## orthorhombic La3Ni2Rh2Si4 (Immm)
r2SCAN results
E_form: -0.89 eV/atom

## orthorhombic NaFe(PO4)F (Pbcn)
r²SCAN+U results
avg. Bader charge (Na): 0.91 e
avg. Bader charge (Fe): 2.05 e
avg. Bader charge (P): 3.88 e
avg. Bader charge (O): -1.52 e
avg. Bader charge (F): -0.76 e